DFT results

| formula | symmetry | case | theory | remark | result |
|---|---|---|---|---|---|
| Co-Al compound CoAl | #221 | relaxed [111] tensile loading at a fixed hydrostatic pressure of 4 GPa, with the pressurized crystal as the stress and strain reference | r²SCAN | run without spin, though a magnetic state lies lower at the highest stress | minimum acoustic wave modulus ρv_min² (20% strain in tension) 22.9 GPa |
| BP | #216 | under [100] uniaxial tensile stress | r²SCAN | - | minimum acoustic wave modulus ρv_min² (20% strain in tension) 61.3 GPa; minimum acoustic wave modulus ρv_min² (27.5% strain in tension) 21.9 GPa |
| titanium aluminum nitride (Ti2AlN) | #194 | MAX phase, [0001] uniaxial tension, transverse stresses relaxed | r²SCAN | - | minimum acoustic wave modulus ρv_min² (17.5% strain in tension) 44.6 GPa |
| IrO2 | P42/mnm | rutile-type structure, in tension along [001], other stresses relaxed | r²SCAN | run without spin, though a magnetic state lies lower at the highest stress; past the first instability in r2SCAN | minimum acoustic wave modulus ρv_min² (15% strain in tension) 22.7 GPa |
| Pt-Al compound PtAl2 | #225 | fluorite phase, constant 2 GPa hydrostatic tensile prestress, uniaxial tension along [111] with all other stresses relaxed, stress and strain measured from the prestressed state | r²SCAN | past the first instability in r2SCAN | minimum acoustic wave modulus ρv_min² (17.5% strain in tension) 2.9 GPa; minimum acoustic wave modulus ρv_min² (20% strain in tension) 2.3 GPa; minimum acoustic wave modulus ρv_min² (22.5% strain in tension) -3.5 GPa; minimum acoustic wave modulus ρv_min² (25% strain in tension) -7.4 GPa |
| Os | #194 | under [2-1-10] uniaxial tensile stress | r²SCAN | - | minimum acoustic wave modulus ρv_min² (10% strain in tension) 86.3 GPa |
| zirconium nitride (ZrN) | #225 | under [221] uniaxial tensile stress | r²SCAN | - | minimum acoustic wave modulus ρv_min² (22.5% strain in tension) 0.4 GPa |
| Ni-Al compound NiAl | #221 | under [221] uniaxial tensile stress | r²SCAN | past the first instability in r2SCAN | minimum acoustic wave modulus ρv_min² (10% strain in tension) 7.6 GPa; minimum acoustic wave modulus ρv_min² (12.5% strain in tension) 4.4 GPa; minimum acoustic wave modulus ρv_min² (15% strain in tension) -0.7 GPa; minimum acoustic wave modulus ρv_min² (17.5% strain in tension) -6.8 GPa |